When the Ni-doped (10-12)[1-210] symmetric tilt GB in hcp Ru (one segregated atom for every 0.69 nm² of boundary) is calculated with PBEsol (remark: the same calculation in r2SCAN missed its lab check), the segregation energy from a substitutional site in bulk Ru (negative if bound) (most stable site) is -0.58 eV.